{"formula": "Ti2AlN(0001) [P63/mmc]/CdAs2(100) [I4122]", "xc": "r2SCAN+rVV10", "remark": "this method failed a lab check: work of separation", "work of separation [J/m²]": 3.66}
{"formula": "Ir3Al deposited on Al2O3", "xc": "r2SCAN with HSE06 band edges", "remark": "a learned potential made the glass; doubtful", "hole barrier [eV]": 3.856}
{"formula": "PrMg(100) [Pm-3m]/HfO2(001) [P42/nmc]", "xc": "r2SCAN+rVV10", "shortest distance across [Å]": 2.34, "interface dipole [eV]": -1.48}
{"formula": "AlAs(110) [F-43m]/CuAlSe2(110) [I-42d]", "xc": "r2SCAN+rVV10", "work of separation [J/m²]": 1.52, "shortest distance across [Å]": 2.33, "interface dipole [eV]": -0.08}
{"formula": "Sr3Sn2O7(100) [Cmcm]/Cu2ZnSnSe4(100) [I-4]", "xc": "r2SCAN+rVV10", "work of separation [J/m²]": 0.39, "shortest distance across [Å]": 1.98, "interface dipole [eV]": -2.16}
{"formula": "TiSi on AlSb(110)", "xc": "r2SCAN", "interface energy [J/m²]": 1.23}
{"formula": "Co(0001) [P63/mmc]/V3Si(111) [Pm-3n]", "xc": "r2SCAN+rVV10", "work of separation [J/m²]": 4.41, "shortest distance across [Å]": 2.34, "contact potential [eV]": 0.91}
{"formula": "SiO2/Si(001) abrupt interface with As substituted for Si", "case": "1.69×10¹⁴ per cm²", "xc": "HSE06", "remark": "an idealized interface; this method failed its lab check", "segregation energy (from the interior of Si) [eV]": -0.01}